DFT results

Zr₃Fe₂Si₃ (No. 63), Ge substitutional on Si (Ge_Si) (next to 2 Fe and 7 Zr), substitution level 1/18; r2SCAN; DOS within ~0.4 eV of E_F 0.762 states/eV per atom
CoNi2CuAl4 (P4mm), neutral Cu vacancy, 32-atom cell; PBEsol (remark: doubtful); total spin moment per cell 1.738 Bohr magnetons
AgBi2SbTe4 (I4/mmm); OFR2 (remark: doubtful: it includes the strain energy of another functional's geometry); E_f -0.06 eV/atom
Ba₂PdAg₃Bi₄ (No. 115), Mg substitutional on Ag (Mg_Ag) (4-fold site), with 16.7% magnesium; EV93 (remark: doubtful); DOS within ~0.4 eV of E_F 0.361 states/eV per atom
Nb2Ni (I4/mcm), (100) surface, 6.2 Å film; HSE06; computed bandgap energy 0.00 eV
Al₂C (No. 164), Pb substitutional on Al (Pb_Al), substitution level 1/18; PET-OMat-S (machine-learned potential); ΔE_sub 2.99 eV
t-ZrO₂, Pt substitutional on Zr (Pt_Zr), substitution level 1/16; r2SCAN; ΔE_sub 10.48 eV
Ga3B2NP4 (R3m); MACE-MPA-0 (machine-learned potential); E_f -0.14 eV/atom
La₂Ir₄RhGe₃ (No. 115), neutral Ir-on-Ge antisite defect (Ir_Ge) (4-fold site), supercell size: 30 atoms; PBEsol; DOS within ~0.4 eV of E_F 0.636 states/eV per atom
Al6C3N2 (R-3m), As substituting for Al (next to 3 C), 1 in 18; PBEsol; ΔE_sub 3.24 eV
AuAgSn₂ (No. 11); sX-LDA; computed bandgap energy 0.00 eV
TaAl (No. 141); r2SCAN; E_f -0.23 eV/atom; vs experiment: TaAl (phase not stated): formation enthalpy -19.2 kcal/mol (298 K)
GaNbO₄(110) slab (No. 109), 4.6 Å thick; vdW-DF3-opt2; ionization potential (IP) 8.15 eV
CaZnIn₅ (No. 123), Ga substitutional on In (Ga_In) (12-fold site), substitution level 1/20; PBEsol; DOS within ~0.4 eV of E_F 0.430 states/eV per atom
InAlAsSb (No. 8), neutral missing As atom (v_As) (site 3 of 4), supercell size: 32 atoms; BEEF-vdW; computed energy gap between occupied and unoccupied states 0.000 eV
Ga2Al5P4Sb3 (R3m), Sn substituting for Al (site 1 of 5), 5% Sn; r2SCAN; computed energy gap between occupied and unoccupied states 0.000 eV
W₃MoSe₃Te₅ (No. 8); r2SCAN; computed largest gap near E_F 0.908 eV; computed energy gap between occupied and unoccupied states 0.908 eV
SrScCuSSe2 (Cmcm); r2SCAN; E_f -1.77 eV/atom
InAl2BAs4 (R3m), (11-20) surface, 3.9 Å film; HSE06; electron affinity 3.47 eV
Ti₂TaMo₆ (No. 12); PET-MAD-S 1.6 (machine-learned potential); bulk modulus 169 GPa
Ga₆Te₄SeS, neutral missing Te atom (v_Te) (site 4 of 4) in a sheet, supercell size: 60 atoms; HSE06; thickness between the outermost atoms 5.742 angstrom; average outward displacement of the defect's nearest neighbors -0.256 angstrom; maximum displacement of a host atom from its unrelaxed position 0.639 angstrom
ZrVB₄ (No. 191); optB88-vdW; DOS within ~0.4 eV of E_F 0.347 states/eV per atom
MgHfZrZn (No. 99); BLYP; DOS within ~0.4 eV of E_F 0.759 states/eV per atom
Pd2B (Pnnm); LDA; DOS within ~0.4 eV of E_F 0.265 states/eV per atom
NbMo₂ (No. 139); LDA; DOS within ~0.2 eV of E_F 0.489 states/eV per atom; average v_F 7.637 10⁵ m/s
TaNiGe(001) slab (No. 62), 10.7 Å thick; HSE06; vacuum work function 4.26 eV
NiAu₂Sn₄(001) slab (No. 12), 11.5 Å thick; PET-OMat-S (machine-learned potential); surface energy per unit area 0.69 J m-2
Y₅ScSb₆ (No. 12), neutral missing Y atom (v_Y) (site 1 of 3), supercell size: 36 atoms; PBEsol; DOS within ~0.4 eV of E_F 0.297 states/eV per atom
Pt₄Pd₅Zn(110) slab (No. 47), 9.0 Å thick; HSE06; vacuum work function 5.33 eV
CaPtPdIn (No. 216); r2SCAN+SOC; DOS within ~0.2 eV of E_F 0.452 states/eV per atom; average v_F 7.250 10⁵ m/s
Sc₃GaAl₄N₈ (No. 8), Sr substitutional on Sc (Sr_Sc) (site 1 of 3), substitution level 1/6; r2SCAN+D3(BJ)-ATM; total spin moment per cell 1 Bohr magnetons; max. atomic spin moment m_s 0.434 Bohr magnetons
AuTlS2 (P4/mbm), Ag substituting for Au, 1 in 8; r2SCAN; lattice parameter along the a axis 7.572 angstrom; unit-cell edge length c 3.504 angstrom; average distance from the dopant site to its 4 nearest neighbors 2.392 angstrom; relative change in volume per atom -0.341 %